Simulation summary

## GaB$_4$As$_5$ [Cm]
PET-OMAD-S (machine-learned potential) results
volume per atom: 15.1 Å3/atom

## RuO4 [C2/c]
DFT-LDA results
remark: doubtful
hole effective mass m$_h$* harmonically averaged over directions: 1.732 mₑ

## AlBiFe₂O₆ [R3]
revTPSS results
computed band gap E$_g$: 0.76 eV

## SnGe2Se2Te [P3m1], +0.75% uniaxial strain along [11-20]
CHGNet 0.3.0 (machine-learned potential) results
remark: doubtful: it relaxed to a cell whose proportions differ from the given one's by over 8%
strain energy: -16.26 meV atom⁻¹
σ (uniaxial, tension positive): 0.029 GPa